crystal, case, functional, remark, "log10 k_fwd (k_fwd in s⁻¹, adsorbed reactant) at 250 °C"
amorphous SiO2 film surface with an areal OH density of 4.1/nm², "reaction nPrCOOH → C4H7O2* + H* (by O-H scission, opening one of the surface's Si-O bonds; nPrCOOH = butanoic acid), 1.45 nm² cell, gas at 10 Pa", transition-state theory on optB88-vdW//r2SCAN+rVV10, r2SCAN+rVV10 missed its lab check on sticking probabilities; one patch of a glass that a learned potential made; the slab has a lower form; with estimated vibrations, 0.0
amorphous Si3N4 with surface densities of 4.3 NH2 and 4.3 NH per nm², "reaction Ru(tmm)(CO)3 → Ru(tmm)(CO)2* + CO (Ru(tmm)(CO)3 = tricarbonyl(trimethylenemethane)ruthenium) at a full inhibitor layer of pivalic acid (bound by tBuCOOH + NH2* → C5H9O2* + NH3; 3.4 per nm²), less one molecule per cell,, 1.16 nm² cell, gas at 10 Pa", transition-state theory on HSE06-D3(BJ)//r2SCAN+rVV10, not checked against measurements; an unconfirmed saddle; its edge-sharing tetrahedra may be unusually reactive; one patch of a glass that a learned potential made; the slab has a lower form; with estimated vibrations, -14.2
amorphous Al2O3 film surface with an areal OH density of 7.2/nm², "reaction Ru(C6H6)(chd) → Ru(C6H6)* + chd (with further changes of bonds; Ru(C6H6)(chd) = (benzene)(1,3-cyclohexadiene)ruthenium), 1.11 nm² cell, gas at 10 Pa", transition-state theory on ωB97M-V//r2SCAN+rVV10, r2SCAN+rVV10 missed its lab check on sticking probabilities; a lower path may exist; crowded by its periodic images; includes a surface proton's move; one patch of a glass that a learned potential made; other bonds change too; the slab has a lower form; with estimated vibrations, -11.8